Calculations on Ir(111) with adsorbed CF₄ and no other surface species or termination layer (molecularly adsorbed at 0.98 per nm²) with r2SCAN+rVV10 yield a net QTAIM charge of the adsorbate of -0.04 e and a work function change upon adsorption of -0.13 eV.

Calculations on MoO₂Cl₂ on Cl-terminated Si₀.₅Ge₀.₅(100)-(2×1), with one Cl per dimer atom (molecularly adsorbed at 0.82 per nm²) with r2SCAN+rVV10 (remark: one random arrangement of the alloy; at best metastable, as a reacted form is lower in r2SCAN+rVV10) yield a net QTAIM charge of the adsorbate of -0.03 e and a vacuum level shift upon adsorption of -0.11 eV.